DFT results

According to ωB97M-V//ωB97X-D3(BJ), gaseous SbCl2(NEtMe) (name: dichloro(ethylmethylamido)antimony) has a Sb 5p share of the extra electron's orbital in the relaxed anion of 73 %, a N 2p share of the extra electron's orbital in the relaxed anion of 12 %, a Cl 3p share of the extra electron's orbital in the relaxed anion of 10 % and a root-mean-square radius of the extra electron's orbital in the relaxed anion of 2.0 Å.